{"formula": "the reaction SiH3CH3* → CH3* + SiH3* on Si-terminated tetragonal MoSi2(112) precovered with 3.6 (Cp) per nm²", "case": "1.65 nm² cell", "xc": "optB88-vdW//rev-vdW-DF2", "remark": "the same calculation in rev-vdW-DF2 missed its lab check on clean surfaces' barriers; the barrier may be too high, as the path starts above the reactants' lowest state; the layer rearranges into a higher form than its reference, and a lower one may exist; the search may have missed a lower arrangement of the layer", "Ea from the adsorbed reactant [eV]": 2.70, "transition-state energy referenced to the vapour-phase reactant [eV]": 2.29}
{"formula": "the reaction Ru(PhEt)(chd)* → Ru(cyclo[CH2CHCHCHCHCH])(PhEt)* + H* on Ru(0001) precovered with 7.5 CO per nm²", "case": "1.59 nm² cell, PhEt: ethylbenzene, chd: 1,3-cyclohexadiene", "xc": "RPBE//rev-vdW-DF2", "remark": "the reactant is unbound in this method, so this means little; the top lies below the separated reactants or products", "Ea from the adsorbed reactant [eV]": -0.68}
{"formula": "dissociation of adsorbed H₂O₂ into adsorbed OOH and H on CO-precovered Ir(111) (7.8 CO per nm²)", "case": "lateral cell area: 1.03 nm²", "xc": "r2SCAN+rVV10//rev-vdW-DF2", "remark": "the same calculation in rev-vdW-DF2 missed its lab check on clean surfaces' barriers; the layer rearranges into a higher form than its reference, and a lower one may exist", "Ea from the adsorbed reactant [eV]": 0.64}
{"formula": "the reaction Al(N(CH3)2)Cl* → Al(N(CH3)2)* + Cl* on Al-terminated NiAl(100)", "xc": "RPBE//rev-vdW-DF2", "Ea from the adsorbed reactant [eV]": 0.75}
{"formula": "the reaction Rh(Me-amd)(CO)2* → Rh(CH3NC(CH3)NCH2)(CO)2* + H* on Rh(111) precovered with 23.5 B per nm²", "case": "1.57 nm² cell, Me-amd: N,N'-dimethylacetamidinate", "xc": "RPBE//rev-vdW-DF2", "remark": "the surface itself rearranges; an adsorbed state may be short-lived; the layer has a lower arrangement that the search missed; the search may have missed a lower arrangement of the layer", "Ea from the adsorbed reactant [eV]": 0.55}
{"formula": "surface step Cu(CH₃CH(CH₂)CH₃)_ads → Cu_ads + CH₃CH(CH₂)CH₃_ads on Al/Cu-terminated θ-CuAl₂(101)", "xc": "optB88-vdW//rev-vdW-DF2", "remark": "the same calculation in rev-vdW-DF2 missed its lab check; a bond is so stretched that an adsorbate may be little more than its pieces; the surface itself rearranges; only an estimate, as no saddle converged; the top lies below the separated reactants or products", "Ea from the adsorbed reactant [eV]": -0.08}
{"formula": "CH₃CH(CH₃)OH* → CH₃CH(CH₂)OH* + H* on Mo(110) already carrying 10.7 × 10¹⁴ F adatoms/cm²", "case": "lateral cell area: 1.12 nm²", "xc": "RPBE//rev-vdW-DF2", "remark": "the layer has a lower arrangement that the search missed; the layer rearranges into a higher form than its reference, and a lower one may exist", "Ea from the adsorbed reactant [eV]": 1.66, "TS energy shift, covered minus clean surface, gas-referenced [eV]": 0.25}
{"formula": "SiH₂Cl₂* → SiH₂Cl* + Cl* on Ni/Si-terminated NiSi(111) with 1.9 (Cp) per nm² already adsorbed", "case": "lateral cell area: 1.54 nm²", "xc": "rev-vdW-DF2", "remark": "this method missed its lab check on clean surfaces' barriers; an adsorbed state may be short-lived; getting through the layer probably has a higher barrier; only an estimate, as no saddle converged", "Ea from the adsorbed reactant [eV]": 0.04}
{"formula": "H₂* → 2 H* on Si-terminated tetragonal WSi₂(112) with 9.6 Cl atoms per nm² preadsorbed", "case": "lateral cell area: 1.24 nm²", "xc": "rev-vdW-DF2", "remark": "this method missed its lab check on clean surfaces' barriers; a stray imaginary mode, so a lower structure may lie near; the surface itself rearranges; the layer rearranges into a lower form than its reference; the barrier may be far too high, as the path may not begin at the reactant's lowest pose; the saddle has no imaginary mode on a rigid slab; counts from the reactant's rearranged layer; the search may have missed a lower arrangement of the layer; may include a further rebuilding of the surface; DFT didn't follow the whole path", "Ea from the adsorbed reactant [eV]": 0.64}
{"formula": "AlH₂Cl* dissociating to AlH₂* + Cl* on Al/Cu-terminated η2-CuAl(001) (b < c < a)", "xc": "RPBE//rev-vdW-DF2", "Ea from the adsorbed reactant [eV]": 0.50, "transition-state energy referenced to the vapour-phase reactant [eV]": -1.13}
{"formula": "the reaction SiBrCl2* → SiCl2* + Br* on Si-terminated ZrSi2(021) (axes c < a < b)", "xc": "r2SCAN+rVV10//rev-vdW-DF2", "remark": "the same calculation in rev-vdW-DF2 missed its lab check", "Ea from the adsorbed reactant [eV]": 0.39}